First-principles data

compound & symmetry & case & method & remark & specific surface energy [J/m^2] \\
\hline
cubic BaMgAl$_4$CSe$_6$(331) surface & F$\bar{4}$3m & - & r²SCAN & may be polar & 0.80 \\
monoclinic Zn$_3$Ga$_2$Sn$_2$SiN$_8$(120) surface & Pc & - & r²SCAN & may be polar & 1.67 \\
monoclinic HfTe$_3$(001) surface & P2$_1$/m & - & vdW-DF-cx & - & 0.22 \\
Ni7Si & P4332 & (110) surface & r²SCAN & - & 2.33 \\
trigonal CdIn$_2$As$_2$Te(01$\bar{1}$4) surface & P3m1 & - & r²SCAN+rVV10 & - & 0.56 \\
triclinic ordered NaBa$_{1.5}$Sr$_{1.5}$CaB$_3$N$_6$(011) surface & P$\bar{1}$ & - & r²SCAN & may be polar & 1.22 \\
BaAg2SiS4 & I-42m & (100) surface & r²SCAN+rVV10 & - & 0.52 \\
trigonal BiGaTeO$_6$(10$\bar{1}$0) surface & P312 & - & r²SCAN & - & 0.93 \\